Calculated properties

## boron subphosphide (10-11) surface (space group R-3m)
DFT (r2SCAN) results
surface energy σ: 2.65 J/m^2

## zinc indium tin antimonide ZnIn2SnSb4 (space group I-42m)
hybrid DFT (HSE06) results
calculated minimum direct band gap: 0.41 eV

## Ag2HgSnTe2Se2 (space group C2)
r2SCAN+rVV10 results
formation energy per atom: -0.20 eV/atom

## Sc-Cu-Al compound Sc11Cu4Al9 (space group Cmmm), (110) facet
DFT (r2SCAN) results
surface energy σ: 1.52 J/m^2

## 10H-zinc sulphide
hybrid DFT (HSE06) results
calculated bandgap: 3.39 eV
experiment: ZnS (phase not stated): band gap = 3.6 eV (bulk)

## Y3Ru2Cu (space group P4/mmm)
DFT (r2SCAN) results
net spin moment: 0.00 μB/atom

## Er3AsS2 (space group P-3m1)
Meep, on r2SCAN results
wire-grid polarizer extinction ratio at 248 nm: 29.7 dB
WGP transmission T (λ = 248 nm): 46 %

## zinc indium selenide Zn3In2Se6 (space group R3)
DFT (r2SCAN) results
density: 5.28 g/cm^3
formation energy with respect to competing phases: 19 meV per atom
cohesive energy of the solid: 2.99 eV/atom